Calculated properties

compound  symmetry  case  functional  remark  isotropic ⁷³Ge hyperfine coupling a [MHz]  axial ⁷³Ge hyperfine coupling b (A∥ = a + 2b) [MHz]
alpha-germanium  -  substitutional Cr (Cr_Ge), at the measured lattice, charge -1, spin 3/2, about C3v symmetry, nucleus: Ge with 4 Ge at 2.43 to 2.46 Å, 3.96 Å from the atom with the most spin, mean of 3 alike  DD-PBE0 on HSE06 geometries  may be spin-contaminated; sensitive to the k-mesh; rough, as it's sensitive to the k-mesh; the isotropic part lacks core polarization  -3.14  0.11
zinc-blende SiGe  F-43m  Pt substituting for Si (Pt_Si), an ordered alloy, charge +1, spin 1/2, about C3v symmetry, nucleus: Ge with 4 Si at 2.40 Å, 6.01 Å from the atom with the most spin, mean of 3 alike  r²SCAN on HSE06 geometries  sensitive to the k-mesh; the isotropic part lacks core polarization  -8.13  -1.77